When CoNiCu (No. 44) is calculated with DFT (PBEsol), the a-axis lattice constant is 2.459 Å, the cell parameter along the b axis is 3.520 Å, the unit cell dimension c is 7.412 Å, the mass density is 9.378 g/cm^3, the average nearest-neighbor distance ⟨dNN⟩ is 2.450 Å and the mean bond length at the Co site for 12-fold coordination is 2.471 Å. We ran DFT (PBEsol) on ErSc (No. 187) and found that its a-axis lattice constant is 3.356 Å, its unit cell dimension c is 5.394 Å, its mass density is 6.698 g/cm^3, its average nearest-neighbor distance ⟨dNN⟩ is 3.321 Å and its mean bond length at the Er site for 12-fold coordination is 3.338 Å. We ran PBE+D3(BJ) on a freestanding sheet of Sb2Se2Te and found that its a-axis lattice constant is 4.084 Å, its average nearest-neighbor distance ⟨dNN⟩ is 2.904 Å and its geometric thickness (center to center of the outermost atoms) is 6.984 Å. When a freestanding sheet of CdSc2Se4 (bilayer, 0° twist, Se over deeper-lying Se) is calculated with PBE+D3(BJ), the a-axis lattice constant is 4.148 Å, the average nearest-neighbor distance ⟨dNN⟩ is 2.554 Å, the geometric thickness (center to center of the outermost atoms) is 22.97 Å and the centre-to-centre interlayer spacing is 13.06 Å. We ran rev-vdW-DF2 on a freestanding sheet of GeC and found that its a-axis lattice constant is 3.231 Å, its average nearest-neighbor distance ⟨dNN⟩ is 1.865 Å and its geometric thickness (center to center of the outermost atoms) is 0.000 Å. When a freestanding sheet of PbI2 (parallel-stacked bilayer, I on top of Pb) is calculated with r²SCAN+D3(BJ), the a-axis lattice constant is 4.581 Å, the average nearest-neighbor distance ⟨dNN⟩ is 3.244 Å, the geometric thickness (center to center of the outermost atoms) is 10.91 Å and the centre-to-centre interlayer spacing is 7.149 Å. We ran PBE+D3(BJ) on 3R-MoSSe (R3m) and found that its a-axis lattice constant is 3.216 Å, its unit cell dimension c is 18.39 Å, its mass density is 6.258 g/cm^3, its average nearest-neighbor distance ⟨dNN⟩ is 2.444 Å and its mean bond length at the S site for 3-fold coordination is 2.403 Å. When a freestanding sheet of InS (bilayer, one layer rotated by 180°, S at the hollow site) is calculated with PBE+D3(BJ), the a-axis lattice constant is 3.880 Å, the average nearest-neighbor distance ⟨dNN⟩ is 2.537 Å, the geometric thickness (center to center of the outermost atoms) is 13.20 Å and the centre-to-centre interlayer spacing is 8.014 Å. We ran DFT-LDA on PtAu (No. 187) and found that its a-axis lattice constant is 2.765 Å, its unit cell dimension c is 4.760 Å, its mass density is 20.66 g/cm^3, its average nearest-neighbor distance ⟨dNN⟩ is 2.765 Å and its mean bond length at the Pt site for 12-fold coordination is 2.815 Å. When a freestanding sheet of SnBiSbTe4 is calculated with rev-vdW-DF2, the a-axis lattice constant is 4.374 Å, the average nearest-neighbor distance ⟨dNN⟩ is 3.090 Å and the geometric thickness (center to center of the outermost atoms) is 11.24 Å. We ran rev-vdW-DF2 on a freestanding sheet of NiSO (double layer, interlayer rotation 180°, O at the S top site) and found that its a-axis lattice constant is 3.114 Å, its average nearest-neighbor distance ⟨dNN⟩ is 1.891 Å, its geometric thickness (center to center of the outermost atoms) is 6.445 Å and its centre-to-centre interlayer spacing is 4.280 Å. When YSc2N3 (No. 164) is calculated with DFT (PBEsol), the a-axis lattice constant is 3.256 Å, the unit cell dimension c is 7.974 Å, the mass density is 5.008 g/cm^3, the average nearest-neighbor distance ⟨dNN⟩ is 2.287 Å and the mean bond length at the Sc site for 6-fold coordination is 2.272 Å. We ran PBE+D3(BJ) on a sheet of HfSe2 (two layers, parallel, Se over a deeper Se) and found that its a-axis lattice constant is 3.721 Å, its average nearest-neighbor distance ⟨dNN⟩ is 2.669 Å, its geometric thickness (center to center of the outermost atoms) is 9.274 Å and its centre-to-centre interlayer spacing is 6.105 Å. We ran DFT (PBEsol) on GeSiO4 (I41md) and found that its a-axis lattice constant is 6.096 Å, its unit cell dimension c is 5.576 Å, its mass density is 5.280 g/cm^3, its average nearest-neighbor distance ⟨dNN⟩ is 1.791 Å and its mean bond length at the Ge site for 6-fold coordination is 1.877 Å. When a sheet of SnS2 is calculated with PBE+D3(BJ), the a-axis lattice constant is 3.663 Å, the average nearest-neighbor distance ⟨dNN⟩ is 2.585 Å and the geometric thickness (center to center of the outermost atoms) is 2.973 Å. When NiAs-type MoN (No. 194) is calculated with DFT (PBE), the a-axis lattice constant is 2.858 Å, the unit cell dimension c is 5.689 Å, the mass density is 9.074 g/cm^3, the average nearest-neighbor distance ⟨dNN⟩ is 2.178 Å and the mean bond length at the Mo site for 6-fold coordination is 2.178 Å. Experimentally, MoN (phase not stated) has a density of 9180 kg/m³. We ran PBE+D3(BJ) on a freestanding sheet of GaS (double layer, interlayer rotation 180°, S at the Ga top site) and found that its a-axis lattice constant is 3.605 Å, its average nearest-neighbor distance ⟨dNN⟩ is 2.356 Å, its geometric thickness (center to center of the outermost atoms) is 12.43 Å and its centre-to-centre interlayer spacing is 7.762 Å. We ran DFT (PBE) on FeCoNi (P3m1) and found that its a-axis lattice constant is 2.498 Å, its unit cell dimension c is 6.199 Å, its mass density is 8.597 g/cm^3, its average nearest-neighbor distance ⟨dNN⟩ is 2.498 Å and its mean bond length at the Fe site for 12-fold coordination is 2.513 Å. We ran PBE+D3(BJ) on a freestanding sheet of WSe2 (parallel bilayer, Se-on-Se stacking) and found that its a-axis lattice constant is 3.280 Å, its average nearest-neighbor distance ⟨dNN⟩ is 2.536 Å, its geometric thickness (center to center of the outermost atoms) is 10.39 Å and its centre-to-centre interlayer spacing is 7.022 Å. We ran PBE+D3(BJ) on a freestanding sheet of PtClBr and found that its a-axis lattice constant is 3.786 Å, its average nearest-neighbor distance ⟨dNN⟩ is 2.559 Å and its geometric thickness (center to center of the outermost atoms) is 2.726 Å. We ran rev-vdW-DF2 on a freestanding sheet of CoBr2 (double layer, interlayer rotation 180°, Br over a subsurface Br site) and found that its a-axis lattice constant is 3.681 Å, its average nearest-neighbor distance ⟨dNN⟩ is 2.567 Å, its geometric thickness (center to center of the outermost atoms) is 8.978 Å and its centre-to-centre interlayer spacing is 6.099 Å. When zinc-blende GaSb is calculated with DFT (PBE), the a-axis lattice constant is 6.211 Å, the mass density is 5.309 g/cm^3, the average nearest-neighbor distance ⟨dNN⟩ is 2.689 Å and the mean bond length at the Sb site for 4-fold coordination is 2.689 Å. In the lab, GaSb (F-43m) shows a = 6.09 Å (single crystal, 300 K) and a density of 5.613 g/cm³ (300 K). We ran DFT (PBEsol) on InAlAsP (No. 25) and found that its a-axis lattice constant is 4.068 Å, its cell parameter along the b axis is 4.094 Å, its unit cell dimension c is 5.771 Å, its mass density is 4.280 g/cm^3, its average nearest-neighbor distance ⟨dNN⟩ is 2.451 Å and its mean bond length at the Al site for 4-fold coordination is 2.430 Å. We ran DFT (PBEsol) on Heusler Ni2MnIn and found that its a-axis lattice constant is 5.959 Å, its mass density is 9.013 g/cm^3, its average nearest-neighbor distance ⟨dNN⟩ is 2.580 Å and its mean bond length at the Ni site for 8-fold coordination is 2.580 Å. In experiments on Ni2MnIn (Fm-3m), a = 6.071 Å (L2_1, X-ray diffraction). When a freestanding sheet of Pt3Se4Te2 is calculated with PBE+D3(BJ), the a-axis lattice constant is 3.855 Å, the average nearest-neighbor distance ⟨dNN⟩ is 2.579 Å and the geometric thickness (center to center of the outermost atoms) is 12.56 Å. We ran rev-vdW-DF2 on a sheet of MoSeTe (two layers, parallel, Te over a hollow) and found that its a-axis lattice constant is 3.421 Å, its average nearest-neighbor distance ⟨dNN⟩ is 2.607 Å, its geometric thickness (center to center of the outermost atoms) is 10.27 Å and its centre-to-centre interlayer spacing is 6.784 Å. When a freestanding sheet of InTe (two stacked monolayers, same orientation, tellurium over hollow sites) is calculated with PBE+D3(BJ), the a-axis lattice constant is 4.298 Å, the average nearest-neighbor distance ⟨dNN⟩ is 2.815 Å, the geometric thickness (center to center of the outermost atoms) is 14.29 Å and the centre-to-centre interlayer spacing is 8.703 Å. When WMoSe4 (No. 187) is calculated with rev-vdW-DF2, the a-axis lattice constant is 3.301 Å, the unit cell dimension c is 13.14 Å, the mass density is 7.981 g/cm^3, the average nearest-neighbor distance ⟨dNN⟩ is 2.535 Å and the mean bond length at the Se site for 3-fold coordination is 2.535 Å. We ran DFT (PBE) on MgCu2Sn (No. 194) and found that its a-axis lattice constant is 4.495 Å, its unit cell dimension c is 7.757 Å, its mass density is 6.610 g/cm^3, its average nearest-neighbor distance ⟨dNN⟩ is 2.568 Å and its mean bond length at the Sn site for 14-fold coordination is 2.998 Å.